Relaxed structures from a DFT study of SiFI adsorbed on Si/Ti-terminated Ti5Si3(0001)

They can include metastable forms and reference structures, such as a clean host or a free molecule. Learned potentials proposed many of the starting structures, and made any amorphous part.

A slab (FISi37Ti54, net moment 2.1 μB), relaxed in rev-vdW-DF2 with the first 48 atoms held:
93
Lattice="12.894 0 0 -6.447 11.1665 0 0 0 25" pbc="T T F"
Si 6.447 0.807 6
Si 2.525 1.458 6
Si 10.369 1.458 6
Ti 0 1.858 6
Ti 4.838 2.793 6
Ti 8.056 2.793 6
Si 0 4.529 6
Si 3.922 5.18 6
Si 8.972 5.18 6
Ti 6.447 5.58 6
Ti -1.609 6.515 6
Ti 1.609 6.515 6
Si 6.447 8.251 6
Si -2.525 8.902 6
Si 2.525 8.902 6
Ti 0 9.303 6
Ti -4.838 10.237 6
Ti 4.838 10.237 6
Ti 4.298 0 7.276
Ti 8.596 0 7.276
Ti -2.149 3.722 7.276
Ti 2.149 3.722 7.276
Ti -4.298 7.444 7.276
Ti 4.298 7.444 7.276
Ti 1.609 0.929 8.552
Ti 11.285 0.929 8.552
Ti 6.447 1.864 8.552
Si 3.922 2.264 8.552
Si 8.972 2.264 8.552
Si 0 2.915 8.552
Ti 4.838 4.651 8.552
Ti 8.056 4.651 8.552
Ti 0 5.586 8.552
Si -2.525 5.987 8.552
Si 2.525 5.987 8.552
Si 6.447 6.637 8.552
Ti -1.609 8.373 8.552
Ti 1.609 8.373 8.552
Ti 6.447 9.308 8.552
Si -3.922 9.709 8.552
Si 3.922 9.709 8.552
Si 0 10.36 8.552
Ti 4.298 0 9.829
Ti 8.596 0 9.829
Ti -2.149 3.722 9.829
Ti 2.149 3.722 9.829
Ti -4.298 7.444 9.829
Ti 4.298 7.444 9.829
Ti -1.576 6.536 11.041
Ti 1.584 6.527 11.042
Ti -0.004 9.266 11.037
Si 6.448 0.759 11.116
Si 2.554 1.474 11.088
Si 10.348 1.468 11.075
Ti 0.002 1.821 11.072
Ti 4.868 2.809 11.085
Ti 8.032 2.808 11.087
Si -0.001 4.498 11.143
Si 3.885 5.203 11.113
Si 9.015 5.206 11.122
Ti 6.448 5.549 11.085
Si 6.445 8.224 11.081
Si -2.558 8.919 11.138
Si 2.553 8.918 11.095
Ti -4.87 10.258 11.077
Ti 4.866 10.252 11.078
Ti 4.28 0.002 12.544
Ti 8.629 0.016 12.529
Ti 2.147 3.705 12.537
Ti 10.742 3.673 12.525
Ti 4.322 7.463 12.534
Ti 8.559 7.467 12.535
Ti 1.632 0.948 13.472
Ti 11.267 0.938 13.467
Ti 6.444 1.857 13.478
Ti 8.052 4.648 13.483
Ti 4.827 4.653 13.479
Si -2.544 5.97 13.542
Ti 1.597 8.368 13.5
Ti 6.441 9.281 13.474
Ti -0.018 5.597 13.608
Si 2.527 5.998 13.602
Ti -1.627 8.352 13.609
Si 0.017 10.356 13.581
Si 3.955 2.283 13.689
Si 8.93 2.282 13.706
Si 0 2.869 13.661
Si 6.44 6.591 13.698
Si -3.973 9.737 13.669
Si 3.957 9.731 13.681
Si 0.266 7.721 15.417
F -1.356 8.319 15.725
I -0.123 5.379 16.48

A slab (FISi37Ti54, net moment 0.9 μB), relaxed in rev-vdW-DF2 with the first 48 atoms held:
93
Lattice="12.894 0 0 -6.447 11.1665 0 0 0 25" pbc="T T F"
Si 6.447 0.807 6
Si 2.525 1.458 6
Si 10.369 1.458 6
Ti 0 1.858 6
Ti 4.838 2.793 6
Ti 8.056 2.793 6
Si 0 4.529 6
Si 3.922 5.18 6
Si 8.972 5.18 6
Ti 6.447 5.58 6
Ti -1.609 6.515 6
Ti 1.609 6.515 6
Si 6.447 8.251 6
Si -2.525 8.902 6
Si 2.525 8.902 6
Ti 0 9.303 6
Ti -4.838 10.237 6
Ti 4.838 10.237 6
Ti 4.298 0 7.276
Ti 8.596 0 7.276
Ti -2.149 3.722 7.276
Ti 2.149 3.722 7.276
Ti -4.298 7.444 7.276
Ti 4.298 7.444 7.276
Ti 1.609 0.929 8.552
Ti 11.285 0.929 8.552
Ti 6.447 1.864 8.552
Si 3.922 2.264 8.552
Si 8.972 2.264 8.552
Si 0 2.915 8.552
Ti 4.838 4.651 8.552
Ti 8.056 4.651 8.552
Ti 0 5.586 8.552
Si -2.525 5.987 8.552
Si 2.525 5.987 8.552
Si 6.447 6.637 8.552
Ti -1.609 8.373 8.552
Ti 1.609 8.373 8.552
Ti 6.447 9.308 8.552
Si -3.922 9.709 8.552
Si 3.922 9.709 8.552
Si 0 10.36 8.552
Ti 4.298 0 9.829
Ti 8.596 0 9.829
Ti -2.149 3.722 9.829
Ti 2.149 3.722 9.829
Ti -4.298 7.444 9.829
Ti 4.298 7.444 9.829
Ti 1.572 6.535 11.021
Si 6.446 0.764 11.11
Si 2.544 1.46 11.069
Si 10.335 1.473 11.095
Ti -0.006 1.819 11.081
Ti 4.861 2.81 11.086
Ti 8.021 2.807 11.086
Si 0.002 4.494 11.14
Si 3.87 5.208 11.142
Si 8.998 5.194 11.101
Ti 6.44 5.554 11.075
Ti -1.583 6.531 11.071
Si 6.45 8.225 11.078
Si -2.555 8.922 11.06
Si 2.548 8.916 11.131
Ti -0.001 9.271 11.054
Ti -4.867 10.248 11.073
Ti 4.865 10.254 11.085
Ti 4.271 0.012 12.529
Ti 2.151 3.634 12.522
Ti 10.738 3.696 12.545
Ti 4.342 7.486 12.531
Ti 8.585 7.461 12.53
Ti 2.155 11.162 12.549
Si 2.622 5.913 13.433
Ti -1.668 8.44 13.446
Ti 1.607 0.935 13.462
Ti 11.253 0.938 13.482
Ti 6.446 1.828 13.495
Ti 4.901 4.616 13.465
Ti 8.032 4.632 13.46
Ti 1.572 8.299 13.54
Ti 6.433 9.299 13.463
Ti 0.05 5.596 13.589
Si -2.507 5.972 13.6
Si -0.004 10.329 13.634
Si 3.967 2.272 13.713
Si 8.931 2.276 13.69
Si -0.009 2.885 13.678
Si 6.461 6.604 13.693
Si -3.973 9.738 13.685
Si 3.932 9.723 13.692
Si -1.661 7.266 15.579
I 0.954 6.78 16.099
F -2.293 6.499 16.86
